Simulation summary

crystal, space group, method, formation energy [eV/atom]
ordered BaMg1.5Cd0.5Sb2, No. 21, r2SCAN+rVV10, -0.9
ordered Hg0.25Cd0.75Te, No. 215, r2SCAN+rVV10, -0.4
Rb2AgIrBr6 (rubidium silver iridium bromide), No. 164, r2SCAN+rVV10, -1.0
CoSeCl, No. 12, r2SCAN+rVV10, -0.6
CsLuF4, Fd-3m, PBE0, -3.6
Gd2NCl2, P3m1, r2SCAN+rVV10, -2.2
LaBiO2Te, Cmcm, r2SCAN+D4, -2.2
Na4GeO4, No. 121, DFT (r2SCAN), -1.8
ZrPd3Si3 (zirconium palladium silicide), No. 63, DFT (PBE), -0.7
ordered Ba0.5Sr0.5Zr0.5Ti0.5N2, No. 99, DFT (r2SCAN), -1.5
CaMnSi, P4/nmm, DFT (r2SCAN), -0.5
Pt5TlAs (platinum thallium arsenide), No. 123, DFT (r2SCAN), -0.2